With r2SCAN, we obtain for fluorine migration along a Σ5 [001](310) symmetric tilt grain boundary of bcc-W (remark: this method missed its lab check) an E_m(F_i) along [001] of 0.60 eV and an E_m(F_i) along [1-30] of 1.50 eV.